According to r²SCAN molecular dynamics, one impact of a neutral 25 eV Ar atom on F-modified Si(100) (13.5 F nm⁻² added to the bare p(2×2) buckled-dimer reconstruction) (incident at 90° to the surface plane, undeflected path 0.72 Å from F and 1.81 Å from Si, respectively 1.0 Å above and 0.2 Å below the highest host atom, depth positive below that atom, target temperature 0 K) (remark: one trajectory, not a mean) has a rise in potential energy 279.9 fs into the simulation of 11.17 eV and a rise in potential energy 321.3 fs into the simulation of 12.50 eV.

According to r²SCAN molecular dynamics, the recoil ejection of H from the surface of α-cristobalite SiO2(101) with 4.9 Si-H per nm² (kick along the outward normal to the H atom, which has 1 H-Si bond to the surface and is outermost, 1.63 nm² cell at 0 K, one trajectory after a recoil of 4.518 eV) has a rise in potential energy 1.93 fs into the simulation of 1.27 eV, a rise in potential energy 4.42 fs into the simulation of 2.94 eV, a rise in potential energy 8.16 fs into the simulation of 3.78 eV and a rise in potential energy 13.55 fs into the simulation of 4.11 eV.

At the r²SCAN molecular dynamics level, one impact of a neutral 4 eV Xe atom on adsorbate-free Pt(111) (polar angle of incidence 45°, impact parameters of 1.34 Å and 1.03 Å with respect to two first-layer Pt atoms, surface temperature 0 K, depth counted downward from the top host atom) (remark: one trajectory, not a mean) shows a rise in potential energy 166.1 fs into the simulation of 1.72 eV, a rise in potential energy 172.1 fs into the simulation of 1.70 eV, a rise in potential energy 250.1 fs into the simulation of 1.22 eV, a rise in potential energy 286.1 fs into the simulation of 1.27 eV, a rise in potential energy 322.1 fs into the simulation of 1.03 eV and a rise in potential energy 394.1 fs into the simulation of 0.43 eV.

According to r²SCAN molecular dynamics, one impact of a neutral 15 eV He atom on bare W(100) (incident along the normal, on a line that passes 1.46 Å from W at the top and 1.59 Å from W at the top, slab at 0 K, depths below the host's highest atom, negative above it) (remark: one trajectory, not a mean) has a rise in potential energy 17.8 fs into the simulation of 13.25 eV, a rise in potential energy 18.4 fs into the simulation of 12.63 eV, a rise in potential energy 37 fs into the simulation of 8.36 eV, a rise in potential energy 56.4 fs into the simulation of 9.08 eV, a rise in potential energy 70.9 fs into the simulation of 5.31 eV and a rise in potential energy 84.9 fs into the simulation of 4.69 eV.

According to r²SCAN molecular dynamics, the recoil ejection of NH4 from the surface of β-Si3N4(0001) with 6.0 NH2 and 6.0 NH per nm², then modified (added HCl: 2.7 per nm²) (kick along the outward normal to the group NH4 as a whole, which has no covalent bonds to the surface and whose N lies 1.01 Å below the highest atom, 1.50 nm² cell at 0 K, one trajectory after a recoil of 5.961 eV) has a rise in potential energy 6.75 fs into the simulation of 0.26 eV, a rise in potential energy 13.7 fs into the simulation of 0.86 eV, a rise in potential energy 20.83 fs into the simulation of 1.47 eV, a rise in potential energy 28.29 fs into the simulation of 2.00 eV and a rise in potential energy 35.23 fs into the simulation of 2.41 eV.

At the r²SCAN molecular dynamics level, one impact of a neutral 25 eV Ar atom on chlorinated monoclinic HfO2(-111), with 2.3 terminal Cl and 6.9 bridging Cl per nm² (incident along the normal, aimed at a point 0.1 Å from the highest Hf atom, on a line that passes 0.10 Å from Hf at the top and 1.27 Å from O 1.5 Å below the top, slab at 0 K, depths below the host's highest atom, negative above it) (remark: one trajectory, not a mean) shows a rise in potential energy 1.2 fs into the simulation of -0.03 eV, a rise in potential energy 7.1 fs into the simulation of 0.04 eV, a rise in potential energy 13 fs into the simulation of 0.61 eV, a rise in potential energy 19.1 fs into the simulation of 2.65 eV, a rise in potential energy 25.6 fs into the simulation of 6.40 eV and a rise in potential energy 35.2 fs into the simulation of 18.41 eV.

At the r²SCAN molecular dynamics level, the recoil ejection of N from the surface of (100) face of TiN with no adsorbed species (kick 50° from the outward normal at a random open azimuth to the N atom, which has 5 N-Ti bonds to the surface and is outermost, 0.71 nm² cell at 0 K, one trajectory after a recoil of 12.61 eV) shows a rise in potential energy 68.26 fs into the simulation of 9.26 eV.